DFT results

YInN2 (P4/mmm) (+2% biaxial strain in the (001) plane) was studied in r²SCAN, where its density of states at the Fermi energy equals 0.009 states/eV per atom, its strain energy equals 9.939 meV per atom and its mean in-plane stress σ∥ (positive = tensile) equals 5.757 GPa.
MoTiS2Se2 (P3m1, no. 156) (lattice fixed to that of WMoS2Se2) was studied in PBE+D3(BJ), where its density of states at the Fermi energy equals 0.222 states/eV per atom.
Within LAK, CePd2Si2 (I4/mmm) is found to have a density of states at the Fermi energy of 1.265 states/eV per atom, a spin polarisation in the vicinity of the Fermi level of 62.62 % and a largest local magnetic moment (spin contribution) of 0.761 Bohr magnetons. As measured, it has an ordered moment of 0.66 μB (for Ce).
NbTa3C4 (Pm-3m, no. 221) was studied in r²SCAN, where its density of states at the Fermi energy equals 0.333 states/eV per atom.
Pd4SiGe3 (R3, no. 146) was studied in AM05, where its density of states at the Fermi energy equals 0.341 states/eV per atom.
Within r²SCAN, Ti2GaCuO6 (P4/mmm, no. 123) is found to have a density of states at the Fermi energy of 0.507 states/eV per atom, a spin polarisation in the vicinity of the Fermi level of -66.40 % and a largest local magnetic moment (spin contribution) of 0.155 Bohr magnetons.
Within PBE+D3(BJ), GaSbSeTe2 (R3m) is found to have a density of states at the Fermi energy of 0.162 states/eV per atom.
Within rVV10, NbWS2Te2 (P3m1, no. 156) (uniaxially strained by -3% along [11-20]) is found to have a density of states at the Fermi energy of 0.877 states/eV per atom, a strain energy of 8.662 meV per atom and a σ_uniaxial (tensile > 0) of -3.953 GPa.
Within rSCAN, Ti2CN (P4/mmm, no. 123) is found to have a density of states at the Fermi energy of 0.291 states/eV per atom and an average electron speed at the Fermi level of 6.564 10⁵ m/s.
Within PW91, A15 Nb3Si (remark: doubtful) is found to have a density of states at the Fermi energy of 1.382 states/eV per atom.
Within PBE, Au5Ca (F-43m, no. 216) (remark: doubtful: the k-mesh, or the interpolation on it, may be too coarse) is found to have a density of states at the Fermi energy of 0.309 states/eV per atom.
ReSnS3Se (P3m1, no. 156) (pressurized to 0.5 GPa) was studied in LDA, where its density of states at the Fermi energy equals 0.410 states/eV per atom, its spin polarisation in the vicinity of the Fermi level equals 80.91 % and its largest local magnetic moment (spin contribution) equals 0.832 Bohr magnetons.
Within PBEsol, Al2PBi (R3m) is found to have a density of states at the Fermi energy of 0.032 states/eV per atom.
AgLaMg6 (Amm2, no. 38) (pressurized to 1.5 GPa) was studied in PBE (remark: doubtful), where its density of states at the Fermi energy equals 0.390 states/eV per atom.
Within WC, Cd2SbI (P-6m2, no. 187) (pressurized to 0.5 GPa) is found to have a density of states at the Fermi energy of 0.375 states/eV per atom and an average electron speed at the Fermi level of 6.242 10⁵ m/s.
CuBiH4 (Cmmm) was studied in PBE, where its density of states at the Fermi energy equals 0.192 states/eV per atom.